Computed values

With DFT-r2SCAN, we obtain for a Lu atom occupying a Ba lattice site (site 2 of 2) in Ba4NiSbO8 (P2/m, No. 10) (site fraction 1/8) an a-axis length of 5.697 Å, a cell length b of 5.702 Å, a lattice constant c of 7.181 Å, an average distance from the dopant site to its 9 nearest neighbors of 2.559 Å and a ΔV_atom/V_atom of -1.491 %.

With DFT-r2SCAN, we obtain for Si substituting for N in Li7AuN2 (Cmmm) (1 in 12) a ΔV_atom/V_atom of 0.573 %.

With r²SCAN+D3(BJ), we obtain for a Si atom occupying a Ge lattice site in K3H2GeNO3 (P-1, No. 2) (site fraction 1/4) (remark: doubtful: it includes the strain energy of another functional's geometry) an energy of substitution of -3.44 eV.

With DFT (LDA), we obtain for a (101) slab of Sc2HfIr3 (P4/mmm, No. 123) (d_slab = 11.9 Å) a work function Φ of 3.27 eV.

With PET-MAD-S 1.6 (machine-learned potential), we obtain for a (11-20) slab of ScHfN (P3m1, No. 156) (d_slab = 6.4 Å) a surface energy γ of 2.02 J/m².

With optPBE-vdW, we obtain for CuAgHgSiS4 (Pc) (remark: doubtful: it includes the strain energy of another functional's geometry) a formation enthalpy of -0.43 eV/atom.

With DFT-PBEsol, we obtain for a Ca atom occupying a Sr lattice site in Sr2Pt2Sn (P-1, No. 2) (site fraction 1/12) a density of electronic states g(E) within roughly 0.4 eV on either side of the Fermi level of 0.476 states/eV per atom.

Calculations on Ti5Co3 (P6_3/mcm, No. 193) with BLYP yield a density of electronic states g(E) within roughly 0.4 eV on either side of the Fermi level of 1.210 states/eV per atom.